Computed values

* Sr-Ir-Au-Ga compound Sr2Ir3AuGa4 [P-4m2]: r2SCAN mean Bader charge (Sr) 1.42 e, mean Bader charge (Ir) -1.28 e, mean Bader charge (Au) -0.77 e, mean Bader charge (Ga) 0.44 e